Calculated properties

When the (4 4 -1) face of NiAl (Pm-3m) (unreconstructed vicinal with (110) terraces, minimum-energy edge termination in PBEsol with chemical potentials halfway between their limits, least coordinated site 7-coordinate Al, 0.5 extra Al per repeat compared with bulk and terraces) is calculated with r²SCAN+rVV10 on rescaled PBEsol geometries (remark: not checked against measurements), the workfunction is 4.73 eV.
When the reaction CHC* → CH* + C* on Rh(111) precovered with 4.0 I per nm² (1.01 nm² cell) is calculated with optB88-vdW//rev-vdW-DF2 (remark: the same calculation in rev-vdW-DF2 missed its lab check on clean surfaces' barriers; the saddle has no imaginary mode on a rigid slab; the barrier may be too low, as DFT didn't follow the whole path), the E_TS − E_IS, with the adsorbed reactant as initial state is 0.83 eV, the E_a of the reverse step, with the products adsorbed apart as the reference is 1.19 eV and the E_TS(covered) − E_TS(clean), both relative to the gas phase is 0.58 eV.
We ran DD-r²SCAN on a C dopant on an O site adjacent to a F dopant on an O site (C_O–F_O) in ordered Hf0.5Zr0.5O2 (Pc) (ordered alloy, ground-state structure in each charge state) (remark: the supercell may bias an open shell's anisotropy; not checked against measurements) and found that its algebraically smallest eigenvalue of P_ij, the elastic dipole tensor, in the -2 charge state with E_F at the valence-band edge (positive if the crystal expands) is 5.7 eV, its intermediate principal double-force moment of the defect (elastic dipole, positive = expansive), charge -2, Fermi level at the top of the valence band is 17.6 eV and its highest elastic dipole principal value for the defect with charge -2, Fermi level at the top of the valence band (expansion positive) is 22.8 eV.
When N_O in amorphous In-Ga-Zn-O (In:Ga:Zn = 4:2:3) (O site with Ga, Zn and In neighbors at 1.85, 1.87 and 2.14 Å in the pristine host, Fermi level at the CBM, relative to ½N2 and ½O2) is calculated with HISS (remark: a learned potential made the glass; not checked against measurements, and a related check on crystals missed; one site in one model), the defect formation energy E^f[X^q] for q = +1 is 6.00 eV and the defect formation energy E^f[X^q] for q = -1 is 3.96 eV.
We ran optB88-vdW//rev-vdW-DF2 on Al(CH3)Cl adsorbed on Al/Co-terminated CoAl(110) (remark: the same calculation in rev-vdW-DF2 missed its lab check) and found that its formation energy referenced to solid Al and gas-phase CH4, HCl and H2 is -2.32 eV.
We ran HSE06 on a C interstitial defect (C_i) in Si (charge +1, spin 1/2, about C2v symmetry, nucleus: Si with 1 C at 1.77 Å and 2 Si at 2.29 Å, 1.77 Å from the atom with the most spin) (remark: the isotropic part lacks core polarization) and found that its Si-29 contact hyperfine constant is 40.4 MHz and its anisotropic ²⁹Si hyperfine constant b (A∥ = a + 2b) is 0.21 MHz.
When an O atom (bonded to 1 In, 1 Ga and 1 Zn; 3.93 Å from the defect) at an O vacancy (charge +2; the missing O was bonded to 1 In, 2 Ga and 1 Zn; nearest metals Ga at 2.1 Å, Ga at 2.2 Å, In at 2.7 Å, Ga at 3.0 Å and Zn at 3.1 Å) in amorphous In-Ga-Zn oxide (In:Ga:Zn = 2:1:1) is calculated with LAK on r²SCAN geometries (remark: such values missed their lab check; a learned potential made the glass; includes a lasting rearrangement of the glass), the NQCC C_Q for ¹⁷O is 4.32 MHz.
When a Si dopant on a N site (Si_N) in GaN (charge 0, Cs but nearly C3v symmetry, local vibrational mode: the 2nd highest of 3, in a phonon gap) is calculated with HSE06 at r²SCAN's lattice (remark: its lab check passed, but had no case like this), the harmonic vibrational wavenumber is 459 cm^-1.
When the reaction Ru(C6H6)(chd) → Ru(chd)* + C6H6* (Ru(C6H6)(chd) = (benzene)(1,3-cyclohexadiene)ruthenium) at a full inhibitor layer of aniline (bound by aniline → C6H6N* + ½ H2; 4.5 per nm²) on bare TiN(100) (1.78 nm² cell) is calculated with rev-vdW-DF2//r²SCAN+rVV10 (remark: not checked against measurements; a structure isn't fully relaxed; from a constrained structure, not a true saddle), the TS energy relative to separated reactants is 6.21 eV, the reaction barrier from the adsorbed state is 6.70 eV and the shift of the transition-state energy by the inhibitor, inhibited less uninhibited surface, each at its best site is 6.90 eV.
When an As dopant on a Hf site (As_Hf) in monoclinic HfO2 (total magnetization (μB): 1 for q = -4, 0 for q = -5) is calculated with HISS (remark: it has rearranged away from the named sites; one charge is never the lowest (negative U); an unsure charge correction; the host also self-traps holes; such values missed their lab check), the free-to-bound emission linewidth at 0 K (hole capture in charge state -5) is 0.44 eV.
We ran rev-vdW-DF2 on the Ru(C6H4F3S)(C5H5) crystal (molecular crystal, sp. gr. P-1, Z(primitive) = 2) and found that its density is 2.012 g/cc and its lowest optical phonon frequency at q = 0 is 26 cm^-1.
When the gas-phase dissociative ionization e⁻ + SiMeI3 → SiMeI2⁺ + I + 2 e⁻ is calculated with r²SCAN-D4//ωB97X-D3(BJ) (remark: not checked against measurements), the 0 K thermochemical limit for the reaction is 9.96 eV.